DFT results

InSc6S4 [Cmcm], (0 0 1) surface, S-terminated, with Sc beneath by DFT (r2SCAN) -> workfunction 4.50 eV
PdBa2O2F2 [I4/mmm], (1 0 1) surface, F-terminated, with Ba beneath by DFT (r2SCAN) -> workfunction 3.28 eV
AlCo6Fe5 [Immm], (0 1 1) surface, terminated by half a layer of Fe, with Co, Fe and Co beneath by DFT (r2SCAN) -> workfunction 4.04 eV
PtHfSr [P4/nmm], (0 0 1) surface, Sr-terminated, with Pt beneath by DFT (r2SCAN) -> workfunction 2.12 eV
Co3Y2Si5 [Ibam], (1 1 0) surface, terminated by half a layer of Y, with 2 Si beneath by DFT (r2SCAN) -> workfunction 3.95 eV
Co2LuGe2 [I4/mmm], (1 0 3) surface, Co-terminated, with Ge beneath by DFT (r2SCAN) -> workfunction 4.38 eV
Al3AuCa3Si2 [P-62m], (10-11) surface, Al-terminated, with Ca beneath by DFT (r2SCAN) -> workfunction 3.31 eV
Sc3P2 [Pnma], (1 0 0) surface, Sc-terminated, with ScP beneath by DFT (r2SCAN) -> workfunction 2.69 eV
Sn10Ir4La5 [P4/mbm], (1 0 0) surface, Sn-terminated, with La beneath by DFT (r2SCAN) -> workfunction 4.06 eV
yttrium platinum borocarbide [I4/mmm], (1 0 1) surface, terminated by half a layer of Y, with Pt beneath by DFT (r2SCAN) -> workfunction 3.07 eV
AlPd2Sr2 [Fdd2], (1 1 1) surface, SrPd-terminated, with Sr beneath by DFT (r2SCAN) -> workfunction 2.61 eV
CoFeSrGe2 [I-4m2], (1 0 1) surface, terminated by half a layer of Sr, with Co beneath by DFT (r2SCAN) -> workfunction 2.44 eV
Ta2YN4 [Cmcm], (1 0 0) surface, Ta2YN4-terminated, with Ta2YN4 beneath by DFT (r2SCAN) -> workfunction 3.14 eV
La6Co13Sn [I4/mcm], (101) surface, ending in Co over La, Co and Co by DFT (r2SCAN) -> workfunction 2.89 eV
PdY2 [Pnma], (1 0 0) surface, Y-terminated, with Pd beneath by DFT (r2SCAN) -> workfunction 2.77 eV
Al2CoMn2B2 [Cmmm], (0 1 0) surface, Mn-terminated, with B beneath by DFT (r2SCAN) -> workfunction 3.63 eV